First-principles data

crystal & symmetry & system & method & remark & result & observed \\
\hline
metallic silver & - & neutral v$_{\mathrm{Ag}}$, relative to the pure elements, supercell of 27 atoms & EAM (force field) & - & formation energy 0.97 eV & Ag (Fm-3m): vacancy formation energy 1.09 eV (single vacancy, bulk and X-ray expansion) \\
Al$_{5}$GaN$_{6}$ & Cm & neutral Ga$_{\mathrm{Al}}$ (site 1 of 5), relative to the pure elements, supercell of 36 atoms & SevenNet-l3i5+D3(BJ) (machine-learned potential) & - & formation energy 1.91 eV & - \\
FH$_{2}$La$_{4}$N$_{3}$ & P2/m & - & PET-MAD-S 1.6 (machine-learned potential) & doubtful: the cell and its end members may not have kept one structure & energy of mixing from La4N3F3 and La4N3H3 in the P2/m structure 6.670 meV/atom & - \\
Bi$_{4}$Sb$_{2}$Te$_{9}$ & C2/m & 2D sheet, 1 layer thick & PET-OMat-S+D3(BJ) (machine-learned potential) & - & formation energy -0.11 eV per atom & - \\
CGe$_{3}$ & R3m & neutral Ge$_{\mathrm{C}}$, 28-site supercell, μ_Ge at the Ge-rich limit & PET-OMAD-S (machine-learned potential) & - & formation energy 0.40 eV & - \\
ε-InSe & P-6m2 & sheet, 2 layers & PBE0@PBE & - & ionization energy 6.32 eV & - \\
corundum-type diindium trioxide & R-3c & N$_{\mathrm{O}}$, x_N = 16.7% & r²SCAN+D4 & - & net spin moment of the cell 1 μB; largest spin moment on one atom 0.578 μB & - \\
antifluorite Rb2Te & Fm-3m & neutral Rb vacancy, 24-atom cell, Te-rich & r²SCAN+rVV10 & doubtful: it includes the strain energy of another functional's geometry & formation energy 1.25 eV & - \\
alpha-LiFeO2-type lithium indate(001) slab & - & 7.0 Å thick & DFT-PBEsol & - & surface energy 0.90 J/m² & - \\
W3S5Se & Cm & sheet, 1 layer & DFT-HSE06 & doubtful & ionization energy 5.83 eV & - \\
YTaO4 & P21 & - & DFT-PBE & - & hole mass (harmonic mean over directions) 1.810 m_e & - \\
platinum disulphide & P-3m1 & 2D sheet, 3-layer slab & optB88-vdW & - & calculated smallest direct gap 1.121 eV & - \\
Zn5SSe3Te & Imm2 & (010) surface, 4.0 Å film & SevenNet-l3i5 (machine-learned potential) & - & surface energy 0.24 J/m² & - \\
titanium(IV) oxide(001) slab & Pnma & 13.6 Å thick & DFT-r2SCAN & - & electron affinity 3.83 eV & TiO2 (rutile, P42/mnm): electron affinity 4 eV \\
ordered GaSe$_{0.75}$S$_{0.25}$ & P3m1 & I$_{\mathrm{Se}}$ (site 2 of 3), 1 of 12 replaced & PBE+D3(BJ) & doubtful & net spin moment of the cell 0.111 μB; largest spin moment on one atom 0.005 μB & - \\
KMgSb(100) slab & P4/nmm & 19.4 Å thick & DFT-PBE & - & electron affinity 2.62 eV & - \\